Computed values

crystal & symmetry & case & theory & volume per atom [Å^3/atom] \\
\hline
Ge4 S1 Se3 & Pmm2 & at 4.5 GPa & rev-vdW-DF2 & 20.2 \\